[HISS] MgVPd2 (space group P4/mmm): theoretical bandgap energy = 0.00 eV
[HSE06] rhombohedral Sr3Ta2O8 (space group R-3m, #166): theoretical bandgap energy = 5.77 eV
[optB88-vdW] tetragonal Al4CN2O (space group I-42m, #121), at 6 GPa: cell volume per atom = 10.8 A^3/atom
[PBEsol+D3(BJ)] tetragonal BaSrCa2Li (space group P4/mmm, #123): cell volume per atom = 42.6 A^3/atom